Simulation summary

CaCoNiAs$_2$ (I$\bar{4}$m2) was studied in r²SCAN, where its ρ × λ (worst axis) equals 18.8 ×10⁻¹⁶ Ω m² and its current spin polarization equals 44 %.
Within r²SCAN, Zr$_6$CN$_2$ (P$\bar{3}$1m) is found to have a ρ × λ (worst axis) of 21.5 ×10⁻¹⁶ Ω m² and a current spin polarization of 36 %.
Within r2SCAN+rVV10, EuIn$_2$P$_2$ (P6$_3$/mmc) is found to have a ρ × λ (worst axis) of 842 ×10⁻¹⁶ Ω m² and a current spin polarization of 100 %.
YCmO4 (R-3m) was studied in r²SCAN, where its ρ × λ (worst axis) equals 43.7 ×10⁻¹⁶ Ω m² and its current spin polarization equals 100 %.
Within r²SCAN, TaW$_6$Mo$_5$ (Immm) is found to have a ρ × λ (worst axis) of 11.5 ×10⁻¹⁶ Ω m².
Within r²SCAN, Hf$_3$ZnN (Cmcm) is found to have a ρ × λ (worst axis) of 27.6 ×10⁻¹⁶ Ω m².
BaGaSbF (P4/nmm) was studied in r2SCAN+rVV10, where its ρ × λ (worst axis) equals 186 ×10⁻¹⁶ Ω m².
Mn$_3$GeN (I4/mcm) was studied in r²SCAN, where its ρ × λ (worst axis) equals 21.6 ×10⁻¹⁶ Ω m² and its current spin polarization equals -1 %.
Y$_6$Bi$_2$As$_3$Te (C2/m) was studied in r2SCAN+rVV10, where its ρ × λ (worst axis) equals 46.3 ×10⁻¹⁶ Ω m².
SrPd2P4 (Fddd) was studied in r²SCAN, where its ρ × λ (worst axis) equals 30.5 ×10⁻¹⁶ Ω m².
BaIr$_3$Sn$_2$ (P6/mmm) was studied in r²SCAN, where its ρ × λ (worst axis) equals 40.3 ×10⁻¹⁶ Ω m².
Hf6PtAl2 (P-62m) was studied in r²SCAN, where its ρ × λ (worst axis) equals 48.5 ×10⁻¹⁶ Ω m².
BaIrSn (P21/c) was studied in r²SCAN, where its ρ × λ (worst axis) equals 62.6 ×10⁻¹⁶ Ω m².
Sr$_3$Al$_2$SbO$_9$ (P$\bar{3}$m1) was studied in r²SCAN, where its ρ × λ (worst axis) equals 682 ×10⁻¹⁶ Ω m².
Within r²SCAN, Sr$_3$RuO$_6$ (P2$_1$/c) is found to have a ρ × λ (worst axis) of 239 ×10⁻¹⁶ Ω m² and a current spin polarization of 100 %.
Within r2SCAN+U, 2H-silver nickel oxide (P6$_3$/mmc) is found to have a ρ × λ (worst axis) of 29.8 ×10⁻¹⁶ Ω m² and a current spin polarization of 100 %.